TMGa on the bare ZrN(100) surface, coverage 0.73 per nm², intact / rev-vdW-DF2 / shortest Ga(adsorbate)-N(surface) bond length: 2.08 Å